{"compound": "RbMgF3 (rubidium magnesium fluoride)", "space_group": "Pm-3m", "system": "on the lattice of CsMgF3", "method": "DFT (LDA)", "lowest optical phonon frequency at Γ (imaginary shown as negative) [cm^-1]": 127.9, "orientationally averaged electronic relative permittivity ε_r,∞": 2.220, "n_∞ (orientational average)": 1.490, "birefringence (n_e − n_o)": 0.000}
{"compound": "CdZnS2", "space_group": "P3m1", "method": "DFT (PBE)", "lowest optical phonon frequency at Γ (imaginary shown as negative) [cm^-1]": 29.93}
{"compound": "CaMg4Zr", "space_group": "P-6m2", "method": "MACE-MPA-0 (machine-learned potential)", "lowest optical phonon frequency at Γ (imaginary shown as negative) [cm^-1]": 74.19}
{"compound": "Al2GaAs3", "space_group": "I-4m2", "system": "+3% biaxial strain in the (110) plane, other dimensions held", "method": "DFT (LDA)", "lowest optical phonon frequency at Γ (imaginary shown as negative) [cm^-1]": 81.97}
{"compound": "ordered Cd0.375Mg0.625", "space_group": "Pmm2", "method": "PET-MAD-S 1.6 (machine-learned potential)", "lowest optical phonon frequency at Γ (imaginary shown as negative) [cm^-1]": 48.87}
{"compound": "WS2 (tungsten disulphide)", "system": "2D sheet, +3% uniaxial strain along a shortest lattice vector", "method": "Stillinger-Weber (force field)", "lowest optical phonon frequency at Γ (imaginary shown as negative) [cm^-1]": 274.7}
{"compound": "BeZnSe2", "space_group": "P3m1", "method": "DFT (PBE)", "lowest optical phonon frequency at Γ (imaginary shown as negative) [cm^-1]": 71.11, "orientationally averaged electronic relative permittivity ε_r,∞": 6.486}
{"compound": "ZrSiS (zirconium silicon sulfide)", "space_group": "P4/nmm", "method": "RPBE", "lowest optical phonon frequency at Γ (imaginary shown as negative) [cm^-1]": 127.3}
{"compound": "ScMg2Se3F", "space_group": "P-6m2", "method": "PET-OMat-S (machine-learned potential)", "lowest optical phonon frequency at Γ (imaginary shown as negative) [cm^-1]": 80.90}
{"compound": "Sn3SSeTe", "space_group": "I4mm", "method": "PET-OMat-S (machine-learned potential)", "lowest optical phonon frequency at Γ (imaginary shown as negative) [cm^-1]": -72.74}
{"compound": "ordered ZnS0.5Se0.5", "space_group": "P3m1", "system": "+3% biaxial strain in the (0001) plane, other dimensions held", "method": "DFT (PBE)", "lowest optical phonon frequency at Γ (imaginary shown as negative) [cm^-1]": 60.20}
{"compound": "ordered Ge0.25Si0.75", "space_group": "Pmn21", "system": "-1.5% biaxial strain in the (001) plane", "method": "GFN1-xTB (tight binding)", "lowest optical phonon frequency at Γ (imaginary shown as negative) [cm^-1]": 79.38}
{"compound": "YAlO3", "space_group": "R-3c", "system": "+0.5% biaxial strain in the (0001) plane", "method": "PET-MAD-S 1.6 (machine-learned potential)", "lowest optical phonon frequency at Γ (imaginary shown as negative) [cm^-1]": 57.05}
{"compound": "WSeTe", "system": "2D sheet, -2% biaxial strain in its plane", "method": "DFT (PBE)", "lowest optical phonon frequency at Γ (imaginary shown as negative) [cm^-1]": 136.5}
{"compound": "Ca2CoAg", "space_group": "P4/mmm", "method": "MACE-MPA-0 (machine-learned potential)", "lowest optical phonon frequency at Γ (imaginary shown as negative) [cm^-1]": 85.79}
{"compound": "CuPt-ordered GaAlAs2", "space_group": "R3m", "system": "+3% uniaxial strain along [1-100], other dimensions held", "method": "PET-OMat-S (machine-learned potential)", "lowest optical phonon frequency at Γ (imaginary shown as negative) [cm^-1]": 66.04}
{"compound": "zinc blende Si0.5Ge0.5", "system": "+1% biaxial strain in the (001) plane", "method": "DFT (LDA)", "lowest optical phonon frequency at Γ (imaginary shown as negative) [cm^-1]": 405.7}
{"compound": "Ni2PBr", "space_group": "P-6m2", "method": "SevenNet-0 (machine-learned potential)", "lowest optical phonon frequency at Γ (imaginary shown as negative) [cm^-1]": -81.36}
{"compound": "LiCuCl2", "space_group": "Pmn21", "method": "PET-OMAD-S (machine-learned potential)", "lowest optical phonon frequency at Γ (imaginary shown as negative) [cm^-1]": 36.31}
{"compound": "LiAgPbN2", "space_group": "P-4m2", "method": "PET-OMat-S (machine-learned potential)", "lowest optical phonon frequency at Γ (imaginary shown as negative) [cm^-1]": 12.13}
{"compound": "MoSiAs", "space_group": "P4/nmm", "method": "DFT (PBE)", "lowest optical phonon frequency at Γ (imaginary shown as negative) [cm^-1]": 123.2}
{"compound": "ordered Ga0.5Al0.5Sb", "space_group": "P3m1", "system": "-0.5% biaxial strain in the (10-10) plane", "method": "DFT (PBEsol)", "lowest optical phonon frequency at Γ (imaginary shown as negative) [cm^-1]": 30.18}
{"compound": "rhombohedral Sb", "space_group": "R-3m", "system": "+2.25% biaxial strain in the (0001) plane, other dimensions held", "method": "WC", "lowest optical phonon frequency at Γ (imaginary shown as negative) [cm^-1]": 82.19}
{"compound": "hexagonal diamond silicon", "system": "+1.5% biaxial strain in the (0001) plane", "method": "DFT (LDA)", "lowest optical phonon frequency at Γ (imaginary shown as negative) [cm^-1]": 92.94}
{"compound": "SnGe2O6", "space_group": "C222", "system": "on the lattice of TiGe2O6", "method": "DFT (PBEsol)", "lowest optical phonon frequency at Γ (imaginary shown as negative) [cm^-1]": -138.2}
{"compound": "ordered In0.5Ga0.5Se", "space_group": "R3m", "system": "+3% biaxial strain in the (0001) plane", "method": "PET-OMat-S+D3(BJ) (machine-learned potential)", "lowest optical phonon frequency at Γ (imaginary shown as negative) [cm^-1]": 44.22}
{"compound": "SbNbO4", "space_group": "Cmmm", "system": "at 4 GPa", "method": "DFT (PBEsol)", "remark": "doubtful", "lowest optical phonon frequency at Γ (imaginary shown as negative) [cm^-1]": -181.3}
{"compound": "α-quartz silicon dioxide", "system": "+1% biaxial strain in the (0001) plane", "method": "DFT (PBE)", "lowest optical phonon frequency at Γ (imaginary shown as negative) [cm^-1]": 105.3}
{"compound": "rock-salt ZnO", "space_group": "Fm-3m", "system": "+1% uniaxial strain along [110]", "method": "DFT (PBEsol)", "lowest optical phonon frequency at Γ (imaginary shown as negative) [cm^-1]": 219.3}
{"compound": "HfWN2", "space_group": "C2/m", "method": "PET-OMAD-S (machine-learned potential)", "lowest optical phonon frequency at Γ (imaginary shown as negative) [cm^-1]": 97.39}
{"compound": "PbGeSi2O8", "space_group": "C2", "method": "SevenNet-l3i5+D3(BJ) (machine-learned potential)", "lowest optical phonon frequency at Γ (imaginary shown as negative) [cm^-1]": 66.23}
{"compound": "ZrSiO4 (zirconium orthosilicate)", "space_group": "Cmmm", "system": "on the lattice of TiSiO4", "method": "PET-MAD-S 1.6 (machine-learned potential)", "lowest optical phonon frequency at Γ (imaginary shown as negative) [cm^-1]": -120.0}